{"formula": "low quartz (silicon(IV) oxide)", "case": "complex formed by C incorporated on the Si sublattice and an O self-interstitial, charge 0, C1 symmetry, atom: the defect's O, with 1 C and 1 O as neighbours", "xc": "r2SCAN", "bond angle C-O-O [degrees]": 110}